Formula & Case & Method & Remark & Standard Gibbs free energy change at 25 °C [kJ/mol] \\
\hline
aqueous conversion of [As(C2H3O2)2(OH)] (trigonal pyramidal, singlet, ligand bound by 2 carboxyl O) to [As(C2H3O2)2(OH)(H2O)] (seesaw, singlet, ligand bound by 2 carboxyl O) & balanced by liquid water; ligand, in any protonation state: acetate & r2SCAN-D4/SMD//B3LYP-D4 with no outer waters & not checked against measurements & 23.9 \\